First-principles data

a-Al2O3 with an OH site density of 7.2 sites/nm², reaction [C8H18O3P]H* + MoCl5 → [C8H18O3P]MoCl4* + HCl at a full inhibitor layer of octylphosphonic acid (bound by OctPO3H2 → OctPO3H2*; 4.5 per nm²), 1.11 nm² slab cell, gas phase at 10 Pa
functional: transition-state theory on HSE06-D3(BJ)//r2SCAN+rVV10
remark: not checked against measurements; a chelated product may be lower; from a constrained structure, not a true saddle; one patch of a glass that a learned potential made; the reference layer relaxed to a lower form; the slab has a lower form; with estimated vibrations
log10 of net reaction events per site per second at 250 °C, disregarding competing reactions: -24.7
log10 of net reaction events per site per second at 400 °C, disregarding competing reactions: -19.7
log10 of net reaction events per site per second at 550 °C, disregarding competing reactions: -16.5

bare copper(111), reaction [C4H9S]* + Ta(NtBu)(NMe2)3 → NMe2* + [C4H9S]Ta(NtBu)(NMe2)2* (Ta(NtBu)(NMe2)3 = (tert-butylimido)tris(dimethylamido)tantalum) at a full inhibitor layer of butanethiol (bound by BuSH → C4H9S* + ½ H2; 6.1 per nm²), less one molecule per cell,, 1.48 nm² supercell
functional: rev-vdW-DF2//r2SCAN+rVV10
remark: not checked against measurements; a product has no bond to the surface, and might desorb; a surface atom is drawn up, over an unknown barrier
reaction energy to the adsorbed products, relative to the separated reactants: 1.58 eV
reaction energy from the separated reactants to the separated products: 3.58 eV

amorphous HfO2 with no terminating surface groups, reaction Ru(tmm)(CO)3 → RuC7H6O3* (in which its C bonds to the surface's O; Ru(tmm)(CO)3 = tricarbonyl(trimethylenemethane)ruthenium), 1.19 nm² supercell
functional: ωB97M-V//r2SCAN+rVV10
remark: not checked against measurements; one patch of a glass that a learned potential made
reaction energy to the adsorbed products, relative to the separated reactants: -1.36 eV

amorphous Ta2O5 with 4.7 OH per nm², carrying the product of O-H* + Mo(PhEt)2 → O-Mo(PhEt)(PhEt·H)*, H2 adsorbed, 1.27 nm² cell
functional: r2SCAN+rVV10
remark: includes a rearrangement of the surface; one patch of a glass that a learned potential made; the precursor's own reaction is doubtful; the slab has a lower form
shortest distance from the molecule's H to the surface's O: 2.50 Å
total Bader charge of the adsorbed molecule: 0.00 e

Si(100)-(2×1):OH,H (one pair per dimer, OH confined to one side of the dimer row), reaction O-H* + Ru(tmm)(CO)3 → O-Ru(CO)3(tmm·H)* (Ru(tmm)(CO)3 = tricarbonyl(trimethylenemethane)ruthenium), 1.18 nm² slab cell, gas phase at 10 Pa
functional: transition-state theory on ωB97M-V//r2SCAN+rVV10
remark: r2SCAN+rVV10 missed its lab check on sticking probabilities
Arrhenius activation energy of the surface reaction starting from the adsorbed state at 250 °C: 1.23 eV
common logarithm of the forward reaction rate coefficient (per second, from the adsorbed state) at 250 °C: 0.4
common logarithm of the rate coefficient for the reverse process (per second) at 250 °C: 0.9
lg(rf / s⁻¹) per site, reverse reaction excluded, T = 250 °C: -8.0

bare tungsten(110), tris(tert-butoxy)(hydroxy)silane adsorbed on a full inhibitor layer of (dimethylamino)trimethylsilane (bound by SiMe3(NMe2) → SiC5H14N* + ½ H2; 2.0 per nm²), less one molecule per cell,, 1.48 nm² slab cell, gas phase at 10 Pa
functional: transition-state theory on optB88-vdW//r2SCAN+rVV10
remark: not checked against measurements; with estimated vibrations
log10 θ_mol,eq (fractional, non-reactive) at 250 °C: -0.6

TiN(111) whose next N layer is entirely O, with one O in three carrying H, and with the surface product of O-H* + MoO2Br2 → O-MoO2Br* + HBr, reaction MoO2Br* + H2 → MoHOBr(OH)*, 0.93 nm² supercell
functional: r2SCAN+rVV10
remark: other bonds change too; the reference surface relaxed to a lower form
H–O separation at the saddle point for the bond that forms: 1.30 Å
Mo–H separation at the saddle point for the bond that forms: 1.88 Å
H-H distance at the transition state, for a bond that the reaction breaks: 0.98 Å
TS imaginary frequency (lower bound): 1276 cm-1
zero-point energy difference between the transition state and the separated reactants: 0.09 eV

clean C54-TiSi2(001), reaction Hf(MeCp)2Me2 → Hf(MeCp)2Me* + Me* (Hf(MeCp)2Me2 = dimethylbis(methylcyclopentadienyl)hafnium), 1.57 nm² slab cell, gas phase at 10 Pa
functional: transition-state theory on r2SCAN+rVV10
remark: this method missed its lab check on sticking probabilities; includes a rearrangement of the surface; other bonds change too; the product can fall back, so it assumes a further step that takes 1 s; the saddle may be that of another motion; the slab has a lower form
log10 of net reaction events per site per second at 150 °C, disregarding competing reactions: 2.6
log10 of net reaction events per site per second at 250 °C, disregarding competing reactions: 2.0
log10 of net reaction events per site per second at 350 °C, disregarding competing reactions: 0.8
log10 of net reaction events per site per second at 450 °C, disregarding competing reactions: -1.3